Computed values

## monoclinic InGa4AlN6 (Cm), +2% equibiaxial strain in (010)
DFT-PBE results
hole effective mass mh* harmonically averaged over directions: 0.373 m₀
ΔE vs. the undeformed cell: 9.902 meV atom⁻¹
mean biaxial stress (tension positive): 6.623 GPa

## CuPt-ordered InGaAs2 (R3m), -0.5% biaxial strain in the (0001) plane
PET-OMAD-S (machine-learned potential) results
lowest zone-centre optic mode frequency (negative when imaginary): 42.07 cm-1

## cubic Mg3CdS4 (P-43m), -3% equibiaxial strain in (111)
SevenNet-l3i5 (machine-learned potential) results
average volume per atom: 23.0 A^3/atom

## delta-hafnium nitride
PW91 results
elastic stiffness coefficient c44: 116.8 GPa
ν_VRH: 0.259
longitudinal sound velocity vl (polycrystalline): 5.936 km s⁻¹
polycrystalline transverse sound velocity: 3.386 km s⁻¹
Debye temperature ΘD from the average sound velocity: 493.8 K
experiment: C44 150 GPa (rock salt), Poisson's ratio 0.25 (cubic), Debye temperature 421 K (B1, calorimetric, computed per mole of metal atoms only, low-temperature specific heat)

## ReMoO6 (P4/mmm)
DFT (LDA) results
bulk elastic modulus: 257 GPa

## orthorhombic LuNbO4 (lutetium niobate) (Cmmm)
DFT-PBEsol results
ΔEf: -3.12 eV per atom

## rhombohedral Pb6SnS7 (R-3), under uniaxial strain of -2% in the [11-20] direction
DFT-PBEsol results
c: 10.28 Å
mass density: 7.454 g/cm^3
mean distance to the closest neighbouring atom: 2.908 Å
shortest S–neighbor distance in the first coordination shell: 2.880 Å
longest S bond length in the first coordination shell: 2.974 Å
average lateral strain: 0.703 %

## hexagonal Mn3Ir (P6_3/mmc), +1.6% equibiaxial strain in (11-20)
DFT-PBEsol results
lattice constant a: 5.154 Å
c: 4.059 Å
mass density: 12.88 g/cm^3
mean distance to the closest neighbouring atom: 2.430 Å
shortest Mn–neighbor distance in the first coordination shell: 2.389 Å
longest Mn bond length in the first coordination shell: 2.740 Å
experiment: unstrained Mn3Ir (L12 (AuCu3 type), Pm-3m): density 11070 kg/m³, or 11.07 g/cm³